Q: What does PBE0-D3(BJ)//ωB97X-D3(BJ) give for the gas-phase dissociative electron attachment e⁻ + HfCp2Cl2 → HfCp2Cl + Cl⁻ (remark: not checked against measurements)?
A: The thermochemical threshold at 0 K is 1.05 eV.

Q: What does r2SCAN ΔSCF on r2SCAN+rVV10 geometries give for a C atom (bonded to H and 2 N; C-N 1.33 to 1.35 Å) of intact adsorbed 1,2,4-triazole on clean (100)-oriented TiN surface (0.86 nm⁻² coverage) (remark: not checked against measurements)?
A: The core-level C 1s binding-energy shift (relative to C bonded to H and 2 N in gaseous triazole, 1.32 and 1.36 Å from its heavy neighbours, after adding the adsorbate-free surface's work function) is -2.89 eV, the initial-state part of the C 1s shift (relative to C bonded to H and 2 N in gaseous triazole, 1.32 and 1.36 Å from its heavy neighbours, after adding the adsorbate-free surface's work function) is 0.61 eV and the final-state (screening) part of the C 1s shift (relative to C bonded to H and 2 N in gaseous triazole, 1.32 and 1.36 Å from its heavy neighbours, after adding the adsorbate-free surface's work function) is -3.50 eV.

Task: estimate the ωB97X-D3(BJ) result for the protolytic elimination of HF from AlF$_{3}$ + H$_{2}$O$_{2}$ to form Al(OOH)F$_{2}$ in the gas phase.
Answer: ΔS‡ (298 K, 1 bar, singlet path, vs. separated reactants) -145.7 J/(mol K) and zero-point energy correction to the activation enthalpy from separated reactants (singlet pathway) 1.2 kJ mol⁻¹

Q: What does DD-RSH-CAM give for Mo in an interstitial position (Mo$_{\mathrm{i}}$) in tetragonal BaTiO$_{3}$ (remark: the perfect host is probably unstable at 0 K; a lower state may be missing; a further charge may be stable; this method missed its lab check)?
A: The maximum stable charge state, q$_{max}$ is 6 e and the q$_{min}$ (lowest stable charge state) is 0.00 e.

Q: What does ωB97M-V//ωB97X-D3(BJ) give for the gas-phase dissociative ionization e⁻ + FeCpCl(CO) → FeCpCl⁺ + CO + 2 e⁻ (remark: not checked against measurements; a ground state's spin is unsure; spin-contaminated)?
A: The thermochemical threshold at 0 K is 8.65 eV.

Q: What does r2SCAN on PBEsol geometries give for randomly distributed substitutional O on N sites in Ta$_{2}$N (P$\bar{3}$m1) (18% of N sites, equivalent to 6.1 per 100 total lattice sites) (remark: a cell changed shape, which a film might not allow)?
A: The DOS at E$_{F}$ is 0.45 states/(eV atom).

Q: What does HSE06 on r2SCAN+rVV10 geometries give for 2H-WS2 (P63/mmc) with V on 12.5% of the W sites (2.3×10²¹ cm⁻³) (bulk layered crystal, periodic array of neutral dopants, at the undoped r2SCAN+rVV10 lattice, no spin-orbit coupling) (remark: not checked against measurements)?
A: The mean energy of the second-lowest majority-spin V d level in the conduction band (above the valence band edge) is 1.88 eV, the bottom of the second-lowest majority-spin V d level in the conduction band (above the valence band edge) is 1.65 eV, the top of the second-lowest majority-spin V d level in the conduction band (above the valence band edge) is 2.33 eV, the filling of the second-lowest majority-spin V d level in the conduction band is 0.0 % and the share on V of the second-lowest majority-spin V d level in the conduction band is 49 %.

Task: estimate the DD-PBE0 on HSE06 geometries result for the vacancy–W complex (VZn–WIn) in InGaZnO$_{4}$ (P2/m) (Ga and Zn ordered in rows, charge +2, spin 1/2, on the In site with 6 O at a mean 2.19 Å, about C1 symmetry, nucleus: W with 7 O at 1.80 to 2.38 Å, part of the defect, 4.26 Å from the atom with the most spin) (remark: not fully relaxed).
Answer: spin-up minus spin-down electron count in the atom's Voronoi cell 0.000 electrons

Q: What does HSE06 on r2SCAN geometries give for a Ga atom (bonded to 4 O; 3.86 Å from the defect) at an O vacancy holding one H (charge -1; as H on metal; the missing O was bonded to 3 Ga; nearest metals Ga at 1.8 Å, Ga at 1.9 Å, Ga at 2.2 Å, Ga at 3.3 Å and Ga at 3.9 Å) in non-crystalline In-Ga oxide of metal composition In:Ga = 1:5 (remark: such values missed their lab check; a learned potential made the glass; metals trap two of the electrons, and in HSE06 such forms are almost never as stable as charge +1)?
A: The gallium-71 quadrupolar coupling C_Q is -15.4 MHz.

Task: estimate the CCSD(T)//PBE0-D3(BJ) result for the gas-phase reaction SiEt4 + H2O → SiEt3(OH) + C2H6.
Answer: reaction enthalpy at 298 K -102.4 kJ mol⁻¹

Q: What does r2SCAN + Landauer transport give for a symmetric Σ5 [001] tilt grain boundary on the (310) plane of CsCl-type NiAl containing Co in place of Ni (solute coverage 1.29 atoms/nm²) (remark: this method missed its lab check on pure metals' clean boundaries; the solute hardly binds there; the solute's site lies off the boundary plane; what a magnetic solute adds depends strongly on the functional; the functionals differ on the solute's moment; may not be converged)?
A: The impurity-induced excess boundary resistance (resistance × area) is 0.102 fΩ m², the specific resistance is 0.677 fΩ m², the mean reflection coefficient for electrons is 40.4 % and the Landauer conductance divided by cross-sectional area is 0.5965 ×10¹⁵ S/m².

Q: What does RPBE on r2SCAN geometries give for vacancy-mediated migration of Mg in RuAl (Pm$\bar{3}$m) (Al-site substitutional–vacancy pair, vacancy also on the Al site) (remark: the same calculation in r2SCAN missed its lab check; a structure wasn't relaxed in its final electronic state; an upper bound; the vacancy wasn't relaxed in its final electronic state)?
A: The E$_{a}$ for diffusion at constant c$_{v}$ is 2.86 eV.

Q: What does PBEsol on rescaled r2SCAN geometries give for N bound to the Al vacancy in CuAl$_{2}$ (I4/mcm) (4 Al in the N coordination shell, counting Al vacancy formation relative to pure Al, N supplied by NH$_{3}$ with loss of H$_{2}$) (remark: not checked against measurements)?
A: The energy of solution ΔE$_{sol}$ (ZPE not included) is 1.22 eV and the ΔE$_{sol}$ (with r2SCAN ZPE correction) is 0.82 eV.

Q: What does HISS give for a Re-on-Zr substitution (ReZr) in monoclinic ZrO$_{2}$ (P2$_{1}$/c) (N↑ − N↓ equivalent to 3 μB at q = 0 and 2 μB at q = -1) (remark: such barriers missed their lab check, and real ones can be far lower)?
A: The ΔE$_{b}$ for electron capture, q = 0 (classical, from potential energy curves along the configuration coordinate) is 0.00 eV and the non-radiative electron-capture barrier by Marcus theory, starting from charge state 0 is 0.00 eV.

Q: What does harmonic transition-state theory on rev-vdW-DF2 give for the reaction Co(CH3CH(CH2)CH3)(tmeda)Cl* + H* → Co(tmeda)Cl* + CH3CH(CH3)CH3* on Al/Co-terminated CoAl(110) (tmeda: tetramethylethylenediamine) (remark: this method missed its lab check on barriers; the barrier may be far too high, as the path may not begin at the reactant's lowest pose; the path may not begin at the reactant's pose; further bonds break past the saddle)?
A: The log10(k$_{rev}$/s⁻¹) at 300 °C, per site at unit coverages is 0.2.

Q: What does r²SCAN give for Ca–Si vacancy pair in CaSi (Cmcm) (remark: this method missed its lab check on diffusion in compounds; uses lower magnetic states in which it wasn't relaxed)?
A: The effective defect formation energy in the stoichiometric compound at 300 °C is 2.14 eV.